DFT results

## 2×1-reconstructed Si(100) with both atoms of each dimer terminated by one H apiece, reaction GeCl4 → GeCl3* + Cl*, 1.18 nm² supercell
rev-vdW-DF2//r2SCAN+rVV10 results
remark: r2SCAN+rVV10 missed its lab check on barriers
activation barrier (from the adsorbed state): 2.03 eV
transition-state energy (relative to the separated reactants): 1.72 eV

## α-cristobalite SiO2(101) with 4.9 Q3 silanols (single Si-OH) per nm², reaction O-Co(C5H5)* + H2O + H2O → O-Co(OH)* + CpH + H2O (co-reactant's ligand exchange; following O-H* + CoCp2 → O-Co(C5H5)* + CpH; the grafted Co is bonded to one O and one OH of the surface), 1.63 nm² surface cell
rev-vdW-DF2//r2SCAN+rVV10 results
remark: r2SCAN+rVV10 missed its lab check on barriers; a spin crossing wasn't calculated; the reference surface isn't in its lowest form; the reference surface relaxed to a lower form
activation barrier (from the adsorbed state): 0.76 eV
transition-state energy (relative to the separated reactants): -0.73 eV
reverse barrier (from the adsorbed products): 0.72 eV
overall barrier (largest rise from any state to a later one, desorption included): 2.03 eV

## bare copper(111), reaction C5HF6O2* + H2O → Hhfac + OH* at a full inhibitor layer of hexafluoroacetylacetone (enol) (bound by Hhfac → C5HO2F6* + ½ H2; 2.7 per nm²), 1.48 nm² supercell
rev-vdW-DF2//r2SCAN+rVV10 results
remark: r2SCAN+rVV10 missed its lab check on layers' densities and losses; includes a rearrangement of the surface
activation barrier (from the adsorbed state): 0.98 eV

## hydroxylated wurtzite ZnO(10-10), with 3.0 terminal OH, 3.0 bridging OH and 3.0 H2O per nm², reaction O-H* + SiMe3(NMe2) → O-SiMe3* + HNMe2 (first ligand exchange), 1.34 nm² cell
r2SCAN+rVV10 results
remark: this method missed its lab check on barriers
activation barrier (from the adsorbed state): 0.58 eV
transition-state energy (relative to the separated reactants): -0.20 eV
reverse barrier (from the adsorbed products): 0.73 eV
overall barrier (largest rise from any state to a later one, desorption included): 0.58 eV